Within ωB97M-V//r2SCAN+rVV10, FC6H4NH2 adsorbed on a-Al2O3 (7.2 OH/nm²) (1.11 nm² supercell) (remark: not checked against measurements; one patch of a glass that a learned potential made; the slab has a lower form) is found to have a ΔE_ads for the molecularly adsorbed state (negative = stable) of -1.54 eV.

Within B2GP-PLYP-D3(BJ)//ωB97X-D3(BJ), the gas-phase dissociation [GaI3]2 → GaI3 + GaI3 (remark: not checked against measurements) is found to have a 0 K bond dissociation energy of 0.99 eV.